First-principles data

A neutral W-on-Mn antisite in WMn2 (Fd-3m) (24-atom cell) was studied in HSE06, where its average DOS within approximately ±0.4 eV of the Fermi level equals 0.822 states/eV per atom. Within PBEsol, a Pd dopant on a Pt site in CaPtGa6 (P4/mmm) (site fraction 1/4) is found to have an average DOS within approximately ±0.4 eV of the Fermi level of 0.288 states/eV per atom. Within PBEsol, a Mo dopant on an Al site (next to 8 Al and 3 Mn) in γ2-Mn5Al8 (R3m) (site fraction 1/16) (remark: doubtful) is found to have an average DOS within approximately ±0.4 eV of the Fermi level of 0.686 states/eV per atom, a spin polarisation in the vicinity of the Fermi level of -2.47 %, a net spin magnetisation per cell of 0.272 μB and a max. atomic spin moment ms of 1.324 μB. Within PBEsol, Co3NiCu4 (Fmm2) is found to have an average DOS within approximately ±0.4 eV of the Fermi level of 1.039 states/eV per atom, a spin polarisation in the vicinity of the Fermi level of -63.60 %, a max. atomic spin moment ms of 1.609 μB and a mixing enthalpy with respect to Pmma NiCu and Pmma CoCu of 11.13 meV atom⁻¹. TiCoNi2Al4 (P4/mmm) was studied in HSE06, where its average DOS within approximately ±0.4 eV of the Fermi level equals 0.325 states/eV per atom. A Mg dopant on a Sn site in A15 Ta3Sn (site fraction 1/8) was studied in r2SCAN, where its average DOS within approximately ±0.4 eV of the Fermi level equals 1.001 states/eV per atom. Within r2SCAN, a neutral Ga vacancy in RhZn2Ga (P4/mmm) (32-atom host supercell) is found to have an average DOS within approximately ±0.4 eV of the Fermi level of 0.403 states/eV per atom. Within HISS, a neutral Mo vacancy (site 1 of 3) in Mo3MnGa2C2 (P3m1) (32-atom host supercell) is found to have an average DOS within approximately ±0.4 eV of the Fermi level of 0.268 states/eV per atom, a spin polarisation in the vicinity of the Fermi level of 10.68 %, a net spin magnetisation per cell of 10.38 μB and a max. atomic spin moment ms of 3.330 μB. A Nb dopant on a Ti site (3-fold site) in Ti4GaC3 (P63/mmc) (dopant: Nb, 12.5%) was studied in HSE03, where its average DOS within approximately ±0.4 eV of the Fermi level equals 0.237 states/eV per atom. A Fe dopant on a Rh site (site 1 of 3) in Sc2Ir3Rh3B4 (P2/m) (site fraction 1/6) was studied in r2SCAN, where its average DOS within approximately ±0.4 eV of the Fermi level equals 0.341 states/eV per atom, its spin polarisation in the vicinity of the Fermi level equals 7.83 %, its net spin magnetisation per cell equals 1.62 μB and its max. atomic spin moment ms equals 1.156 μB. Within LDA, 2H-niobium(IV) sulfide is found to have an average DOS within approximately ±0.4 eV of the Fermi level of 0.731 states/eV per atom. A neutral Rh vacancy (next to 2 Cr and 10 Rh) in CrRh8 (I4/mmm) (27-atom host supercell) was studied in LDA, where its average DOS within approximately ±0.4 eV of the Fermi level equals 1.216 states/eV per atom. Within OFR2, a neutral Sc vacancy in ScZrRu2 (Fm-3m) (32-atom cell) is found to have an average DOS within approximately ±0.4 eV of the Fermi level of 0.684 states/eV per atom. A Si dopant on an O site in pyrite-type ruthenium oxide (dopant: Si, 6.25%) was studied in HISS, where its average DOS within approximately ±0.4 eV of the Fermi level equals 0.217 states/eV per atom. A neutral Ge vacancy in Sr2Pd3Ge (R-3m) (24-atom host supercell) was studied in r2SCAN, where its average DOS within approximately ±0.4 eV of the Fermi level equals 0.381 states/eV per atom. Within HSE06, a neutral Ag vacancy (site 1 of 3) in Ag5F6 (C2/m) (33-atom cell) is found to have an average DOS within approximately ±0.4 eV of the Fermi level of 0.326 states/eV per atom.